Simulation summary

## BaAg2Hg2O4 (space group No. 125), holes
r²SCAN + spin-orbit coupling results
S at carrier concentration 1e+18 cm⁻³ and T = 600 K: 660 μV/K
S at carrier concentration 1e+19 cm⁻³ and T = 600 K: 462 μV/K
S at carrier concentration 1e+20 cm⁻³ and T = 600 K: 269 μV/K
S at carrier concentration 1e+21 cm⁻³ and T = 600 K: 108 μV/K